Calculations on N on P's site next to P on In's site in zinc-blende InP (space group F-43m) (charge 0, C3v symmetry, local vibrational mode: the 2nd highest of 7 found about its light atoms, 2-fold degenerate) with r2SCAN (remark: further local modes may be missing) yield a harm. freq. of 378 cm-1 and a harmonic vibrational frequency (64-site supercell, single k-point) of 374 cm-1. With r2SCAN, we obtain for an Be atom inserted into amorphous W<sub>36</sub>Si<sub>14</sub>N<sub>50</sub> (atom relaxed after insertion at the largest voids, unweighted mean over sites) (remark: a learned potential made the glass) a Be magmom, relaxed site of 0 μB and a first-neighbour distance of the Be atom at its local energy minimum of 1.64 angstrom. With HISS, we obtain for O on C's site next to interstitial H in 4H-SiC (space group P63mc) (on the hexagonal site of C, net spin 0 μB at charge +3 and 1 μB at charge +2) (remark: one charge is never the lowest (negative U); the pair isn't bound at some charges; such values missed their lab check) a vertical luminescence energy for conduction-band electron capture, initial defect charge +3 of 1.04 eV, a vertical electron photoionization energy of the defect in charge state +2 of 2.95 eV, a vertical emission energy for radiative capture of a hole by the defect in charge state +2 of 0.73 eV and a vertical absorption energy for exciting a valence band electron to the defect at charge +3 of 2.64 eV. With PBEsol on HSE06 geometries, we obtain for the zinc–fluorine complex (Zn<sub>Sn</sub>–F<sub>O</sub>) in cassiterite (SnO<sub>2</sub>) (charge 0, spin 1/2, about Cs symmetry, nucleus: Zn with 4 O at 1.97 to 2.08 Å, part of the defect, 2.3 Å from the atom with the most spin) an eQV_zz/h (⁶⁷Zn) of 20.6 MHz and an integrated spin magnetization in the atom's Voronoi volume of -0.004 electrons. Calculations on a carbon-for-oxygen substitution (C<sub>O</sub>) in hexagonal La<sub>2</sub>O<sub>3</sub> (space group P-3m1) (net charge 0, electron spin 1, O position with 6 × La at d<sub>avg</sub> = 2.73 Å, defect symmetry ≈ C2h) with PBEsol on HSE06 geometries yield a combined contribution of all carbon atoms to the net spin magnetisation of 1.53 electrons, a combined contribution of all lanthanum atoms to the net spin magnetisation of 0.25 electrons and a combined contribution of all oxygen atoms to the net spin magnetisation of 0.22 electrons. With TASK on r2SCAN+rVV10 geometries, we obtain for 2H-MoSe<sub>2</sub> (P63/mmc) doped on the Se site to Cl/(Cl + Se) = 6.25% (2.0×10²¹ cm⁻³) (bulk vdW solid, neutral dopant array, undoped-host lattice parameters from r2SCAN+rVV10, site point group 3m, SOC off) (remark: not checked against measurements; another form is close in energy, and other methods may prefer it; its carriers are neither clearly free nor bound) a mag. moment/dopant of 0.98 μB, a spin magnetic moment at the Cl site of 0.04 μB and a magnetic moment on the atoms neighboring Cl of 1.26 μB. Calculations on a barium-for-hafnium substitution (Ba<sub>Hf</sub>) in baddeleyite-type HfO<sub>2</sub> (charge -1, spin 1/2, about C1 symmetry, nucleus: Hf with 7 O at 2.00 to 2.75 Å, 2.75 Å from the atom with the most spin) with PBEsol on HSE06 geometries (remark: this charge is never the stable one) yield an integrated spin magnetization in the atom's Voronoi volume of -0.005 electrons. Calculations on the etch step (*N)3Si(NH2) + HF(g) + H2O(g) → (*N)3SiF + H2O(g) + NH3(g) (HF replacing NH2, with H2O as the proton's relay) on β-Si3N4(10-10) with 4.5 NH2 and 4.5 NH per nm² (1.32 nm² cell) with HSE06-D3(BJ)//r2SCAN+rVV10 with a ωB97M-V cluster correction (remark: not checked against measurements) yield an energy of reaction for infinitely separated reactants and products of -0.90 eV and a reaction energy ΔE<sub>r</sub> (free reactants to adsorbed products, desorption excluded) of -1.94 eV. Calculations on pristine p(2×2)-reconstructed Si<sub>0.5</sub>Ge<sub>0.5</sub>(100) slab with tilted dimers after O adsorption at 19.6 per nm² (periodic surface cell, 1.23 nm² in area) with r2SCAN+rVV10 (remark: a rebuilt layer, which a real surface needn't reach; one random arrangement of the alloy) yield a mean Bader charge before modification of surface Ge bonded to 1 O of the added atoms of -0.13 e, a mean atoms-in-molecules (AIM) Bader charge after the modification for surface Ge having 1 added O in its coordination shell of 0.63 e, a mean Ge–Ge back-bond length before modification, for back bonds that stay intact, surface Ge bonded to 1 of the added O of 2.499 angstrom and a mean Ge–Ge back-bond length after modification, intact back bonds of surface Ge bonded to 1 added O of 2.476 angstrom. Calculations on the hydrogen–hydrogen complex (H<sub>i</sub>–H<sub>i</sub>) in zinc-blende ZnS (space group F-43m) (charge 0, D2d symmetry, local vibrational mode: the 2nd highest of 4, mainly a rattling of the whole H2 molecule, 2-fold degenerate) with r2SCAN yield a kinetic energy distribution (KED) fraction for one of the two H atoms in the defect of 0.49 and a fractional contribution to the mode's kinetic energy from the defect's other hydrogen atom of 0.48. With HSE06 on r2SCAN geometries, we obtain for an O atom (bonded to 3 In and 1 Ga; 3.00 Å from the defect) at an O vacancy with one H 2.6 Å away (charge -1; as H on metal; the missing O was bonded to 3 In; the metals nearest to the vacant site are In at 1.6 Å, In at 2.2 Å, In at 2.5 Å, In at 2.8 Å and Ga at 3.0 Å) in indium gallium oxide (amorphous, 3 In per 1 Ga) (remark: such values missed their lab check; a learned potential made the glass; it may ionize in a larger cell; metals trap two of the electrons, and in HSE06 such forms are almost never as stable as charge +1) a NQCC C_Q for ¹⁷O of 2.25 MHz. Calculations on the CoCl<sub>2</sub>* → CoCl* + Cl* step on CoSi<sub>2</sub>(111) with Si termination and 9.0 Cl per nm² preadsorbed (slab area 1.12 × 10⁻¹⁴ cm² per cell) with rev-vdW-DF2 (remark: this method puts whole depositions too far uphill; the surface itself rearranges; the layer rearranges into a higher form than its reference, and a lower one may exist; an adsorbed state may be short-lived; may include a further rebuilding of the surface) yield an energy change of the surface reaction, each species adsorbed on its own of 0.00 eV. With r2SCAN, we obtain for an O atom (bonded to 1 In and 3 Zn; 3.54 Å from the defect) at interstitial H (charge +1; as a hydroxyl; nearest metals Zn at 2.3 Å, In at 2.5 Å, In at 2.5 Å, In at 2.7 Å and In at 2.8 Å) in indium zinc oxide (amorphous, 1 In per 3 Zn) (remark: not checked against measurements; a learned potential made the glass; without the cell's charged background, about 0.2 eV higher per unit of positive charge; with the core hole its sign may differ) an initial-state O 1s core-level shift (CLS) from the mean O binding energy in the defect-free film of 0.19 eV and an initial-state O 1s core-level shift (CLS) from the same atom's binding energy in the pristine structure of 0.10 eV. With r2SCAN+rVV10//rev-vdW-DF2, we obtain for the elementary step CHC(O)CCHO* + * → CHCC(CH)O* + O* on Ir(100) (remark: the same calculation in rev-vdW-DF2 missed its lab check; the barrier may be too low, as DFT didn't follow the whole path) an E<sub>a</sub> from the adsorbed reactant of 1.16 eV. With RPBE-D3//r2SCAN+rVV10, we obtain for acetylacetone (enol) adsorbed on a free monolayer of MoSe2 (non-dissociative adsorption, θ = 0.66 nm⁻²) (remark: not checked against measurements) an adsorption energy, defined as E(adsorbate/surface) − E(surface) − E(free adsorbate) of -0.56 eV. Calculations on the aqueous oxidation of the Si-Si bond of SiF2-Si on an edge of a ten-atom cage cut from silicon and capped with H, as on a (100) face (a cluster model of silicon) by H2O2 with NH3 (3 further explicit waters, etchant at 1 mol/L, its parts already together, multistep oxidation) with ωB97M-V/SMD//B3LYP-D4 (remark: this method missed its lab check) yield a gas-phase ΔE<sub>el</sub> part of the activation Gibbs energy at 25 °C of 5.6 kJ/mol, a solvation contribution to the Gibbs free energy of activation (implicit solvent, 25 °C) of -34.1 kJ/mol, a ΔZPE‡ at 25 °C of -5.3 kJ/mol, a thermal enthalpy component of the free energy barrier at 25 °C of -3.1 kJ/mol and a −TΔS contribution to ΔG‡ at 25 °C of 66.6 kJ/mol. Calculations on the silicon–silicon complex (Si<sub>Al</sub>–Si<sub>Al</sub>) in wurtzite AlN (space group P6<sub>3</sub>mc) (charge 0, C1 but nearly Cs symmetry, local vibrational mode: the 2nd highest of 2, mostly of atoms other than the defect's Si and Si, in a phonon gap) with PBEsol at r2SCAN's lattice (remark: its lab check passed, but had no case like this) yield a harm. freq. of 597 cm-1. Calculations on an O atom (of a hydroxyl; neighbours Ga at 1.88 Å (which has 4 O), Zn at 2.07 Å (5 O); H at 0.969 Å; 0.97 Å from the defect) at interstitial H (charge +1; as a hydroxyl; nearest metals Ga at 2.4 Å, Zn at 2.5 Å, Ga at 2.8 Å, Zn at 2.9 Å and Ga at 3.1 Å) in a-InGaZnO (In:Ga:Zn = 3:2:1) (broadened by 1 eV, energy scale aligned to the experimental peak of ZnO) with LAK with a full core hole on r2SCAN geometries (remark: not checked against measurements; a learned potential made the glass) yield an O K-edge XAS cross section at the maximum of the sole peak of 1.58 Mb. Calculations on an O atom (bonded to 2 Ga and 1 Zn at 1.83 to 1.97 Å) (the lower in coupling of 2 such) in amorphous Ga-Zn oxide (Ga:Zn = 5:1) (defect-free, quenched sample 7) with r2SCAN with semicore states (remark: such values missed their lab check; a learned potential made the glass) yield a NQCC C_Q for ¹⁷O of 5.41 MHz. With LAK on r2SCAN geometries, we obtain for a Ga atom (bonded to 4 O at 1.84 to 1.87 Å) in indium gallium oxide (amorphous, 1 In per 1 Ga) (defect-free, melt-quenched sample 5) (remark: such values missed their lab check; a learned potential made the glass) a ⁷¹Ga quadrupole coupling constant (C_Q) of -19.0 MHz. Calculations on a bromine-for-tellurium substitution (Br<sub>Te</sub>) in zinc-blende CdTe (space group F-43m) (using elemental reference phases for the atomic chemical potentials) with HSE06 (remark: not checked against measurements) yield a formation energy for E<sub>F</sub> in the middle of the band gap of -0.32 eV, a thermodynamically stable charge state at E<sub>F</sub> = E<sub>VBM</sub> + E<sub>g</sub>/2 of 1 e and a ΔE<sub>f</sub>(q = +1) with the Fermi energy at the VBM of -1.11 eV. Calculations on the reaction Al* + F* + H(Me2amd)(g) → Al(Me2amd)* + HF(g) (Me2amd = N,N'-dimethylacetamidinate) at a top Al atom (originally bonded to 6 F) on α-AlF3(01-12) at its sixfold site (1.92 nm² cell) with HSE06-D3(BJ)//r2SCAN+rVV10 (remark: not checked against measurements) yield a reaction energy of ligand uptake of -0.92 eV. With HSE06 on r2SCAN+rVV10 geometries, we obtain for the polar o-phase of ZrO<sub>2</sub> (Pca2₁) ((011) film, +3% biaxial strain, homogeneous switching with exchange of the polar and spacer layers) (remark: not checked against measurements) an energy barrier for polarization reversal of 36.7 meV per formula unit. With r2SCAN+rVV10, we obtain for a (001) superlattice of anatase TiO2 and GeO2 (2 and 1 cation planes in turn, stress-free, space group C2/c) (remark: not checked against measurements) an O weight at the valence band maximum (VBM) of 0.94, a Ti weight at the valence band maximum (VBM) of 0.06 and a Ti character of the CBM of 0.98.